We ran DFT (PBEsol) on Mg at the Pt position (Mg$_{Pt}$) in L1₂-ordered AgPt$_3$ (1 of 24 replaced) (remark: doubtful) and found that its substitution energy is -1.6 eV.

We ran vdW-DF2 on Cl substituting for P (6-fold site) in TiCo6P4 (P-6m2) (1 in 12) (remark: doubtful: it includes the strain energy of another functional's geometry) and found that its substitution energy is 1.9 eV.

We ran MACE-MPA-0 (machine-learned potential) on O substituting for C (next to 1 Hf and 5 Ti) in Hf2Ti3C4 (C2/m) (1 in 12) and found that its substitution energy is -3.5 eV.

When vanadium at the Cu position in auricupride (AuCu$_3$) (1 of 24 replaced) is calculated with MACE-MPA-0 (machine-learned potential), the substitution energy is 0.7 eV.

We ran DFT (PBEsol) on Fe substituting for In (site 2 of 3) in In3P2As (P-4m2) (1 in 24) (remark: doubtful) and found that its substitution energy is 1.6 eV.

When Cl at the S position (Cl$_{S}$) (site 1 of 3) in monoclinic MoS$_3$SeTa (Cm, #8) (1 of 18 replaced) is calculated with r²SCAN+D3(BJ), the substitution energy is -0.5 eV.

We ran r²SCAN+rVV10 on Cl at the O position (Cl$_{O}$) (site 2 of 3) in monoclinic CsO$_8$P$_2$Ta (C2/m, #12) (1 of 24 replaced) (remark: doubtful: it includes the strain energy of another functional's geometry) and found that its substitution energy is 3.4 eV.

When Hf at the Ta position (Hf$_{Ta}$) (site 1 of 3) in monoclinic tantalum molybdenum carbide (Ta$_6$MoC$_7$) (C2/m, #12) (1 of 18 replaced) is calculated with TM (remark: doubtful: it includes the strain energy of another functional's geometry), the substitution energy is -0.9 eV.

When As at the Si position (As$_{Si}$) (9-fold site) in hexagonal magnesium rhodium silicide (MgRh$_6$Si$_4$) (P-6m2, #187) (1 of 12 replaced) is calculated with hybrid DFT (HSE06) (remark: doubtful: it includes the strain energy of another functional's geometry), the substitution energy is 0.9 eV.

When Mg at the Ni position (Mg$_{Ni}$) in ilmenite-type nickel titanate (1 of 8 replaced) is calculated with hybrid DFT (HSE06) (remark: not the ground state; doubtful: it includes the strain energy of another functional's geometry), the substitution energy is -2.9 eV.

We ran r²SCAN+D3(BJ)-ATM on Zn at the Bi position (Zn$_{Bi}$) (site 2 of 2) in monoclinic strontium bismuth oxide (Sr$_2$Bi$_2$O$_5$) (P2$_1$/m, #11) (1 of 8 replaced) (remark: doubtful: it includes the strain energy of another functional's geometry) and found that its substitution energy is 1.5 eV.

When Hf at the Ti position (Hf$_{Ti}$) in B11 AgTi (1 of 16 replaced) is calculated with DFT (r2SCAN), the substitution energy is 0.1 eV.

We ran DFT (r2SCAN) on Ge substituting for Ga (5-fold site) in LaIrPtGa2 (Cmme) (1 in 12) and found that its substitution energy is -0.1 eV.

We ran vdW-DF-cx on Mn at the Ir position (Mn$_{Ir}$) (10-fold site) in hexagonal ZrIrSn intermetallic (P-62c, #190) (1 of 12 replaced) (remark: doubtful: it includes the strain energy of another functional's geometry) and found that its substitution energy is 1.8 eV.

We ran r²SCAN+D3(BJ)-ATM on Mg at the In position (Mg$_{In}$) (site 3 of 3) in triclinic As$_6$Ga$_5$In$_3$P$_2$ (P1, #1) (1 of 6 replaced) (remark: doubtful) and found that its substitution energy is 0.0 eV.

We ran mBEEF on Ru at the Sn position (Ru$_{Sn}$) in rhombohedral calcium stannate (R-3, #148) (1 of 8 replaced) (remark: doubtful: it includes the strain energy of another functional's geometry) and found that its substitution energy is 2.5 eV.

We ran PET-OMat-S (machine-learned potential) on Hf substituting for Ta (site 1 of 2) in 6R-TaS2 (R3m) (1 in 8) (remark: doubtful: it includes the strain energy of another functional's geometry) and found that its substitution energy is -1.3 eV.

We ran DFT (PBEsol) on Cd at the Si position (Cd$_{Si}$) in C40 molybdenum disilicide (1 of 18 replaced) and found that its substitution energy is 2.3 eV.

When Ti at the Sn position (Ti$_{Sn}$) in orthorhombic GeHf$_2$O$_8$Sn (Cmm2, #35) (1 of 4 replaced) is calculated with DFT (r2SCAN), the substitution energy is -4.4 eV.

When I at the S position (I$_{S}$) (next to 2 Sn and 1 Zr) in monoclinic S$_4$Se$_4$Sn$_3$Zr (C2/m, #12) (1 of 8 replaced) is calculated with hybrid DFT (HSE06) (remark: doubtful: it includes the strain energy of another functional's geometry), the substitution energy is 0.3 eV.

When Se substituting for P in SrFe2P4 (I4/mmm) (1 in 16) is calculated with DFT (PBEsol), the substitution energy is 0.9 eV.

When Al at the Si position (Al$_{Si}$) in monoclinic O$_8$SiTi$_3$ (P2/m, #10) (1 of 4 replaced) is calculated with r²SCAN+D3(BJ)-ATM, the substitution energy is 0.6 eV.

When Sb at the Zn position (Sb$_{Zn}$) in orthorhombic CdGeO$_4$Zn (Imma, #74) (1 of 4 replaced) is calculated with AM05 (remark: doubtful: it includes the strain energy of another functional's geometry), the substitution energy is 2.4 eV.

We ran hybrid DFT (HSE06) on Si substituting for Zn in chalcopyrite ZnGeP2 (I-42d) (1 in 8) (remark: doubtful: it includes the strain energy of another functional's geometry) and found that its substitution energy is 2.5 eV.